According to DFT (r2SCAN), Mg5ScAl7Si5N18 (P1, triclinic) has a ΔE_f of -1.49 eV per atom.

According to DFT (r2SCAN), ordered Ba0.5Sr0.5NpN3 (I222, orthorhombic) has a magnetic moment of 0.00 Bohr magnetons per atom.

At the DFT (r2SCAN) level, ordered Ba0.5Sr0.5Mg2 (P6_3mc, hexagonal) shows a V/N of 32.7 Å^3/atom.

At the r²SCAN+rVV10 level, ScTh2Te4 (scandium thorium telluride) (C2/m, monoclinic) shows a width of the spectral range with hyperbolic behavior of 0.00 eV, a C* value in CIELAB colour space of 5, a L* value of 60, a CIELAB a* of -1, a CIE 1976 colour parameter b* of -5 and a smallest eigenvalue of the plasma frequency tensor of 1.57 eV.

At the DFT-PBEsol level, ordered PtIn1.5Al0.5 (I-42d, tetragonal) shows a mass per unit volume of 10.11 g cm⁻³ and a DOS at the Fermi level of 0.43 per eV per atom.

According to r²SCAN+rVV10, HgPdCl6 (mercury palladium chloride) (P-31c, trigonal) has a V/N of 22.6 Å^3/atom.

According to DFT (r2SCAN), SrPO3F (P21/c) has a V/N of 13.7 Å^3/atom.

At the DFT (r2SCAN) level, K2TaNbO6 (Cm) (no spin) shows a mass per unit volume of 5.79 g cm⁻³ and a cohesive energy E_c of 6.16 eV per atom.